Calculated properties

| Compound | System | Functional | Remark | Shortest bond from adsorbate N to surface Cu [Å] | Largest change in F-N bond length on adsorption [Å] |
|---|---|---|---|---|---|
| NF3 on clean Cu(100) | adsorbed as the whole molecule, 0.99 per square nanometre | r2SCAN+rVV10 | at best metastable, as a reacted form is lower in r2SCAN+rVV10 | 2.38 | -0.003 |